Task: estimate the HSE06 result for Ir4Rh4Zn4AlIn3 (P-43m).
Answer: mixing energy relative to IrRhZnAl and IrRhZnIn in the P-43m structure 31.77 meV atom⁻¹

Q: What does LDA give for InAlZn2Rh2Ir2 (P-42m, tetragonal) (remark: doubtful: it includes the strain energy of another functional's geometry)?
A: The mixing energy relative to IrRhZnAl and IrRhZnIn in the P-43m structure is 25.50 meV atom⁻¹.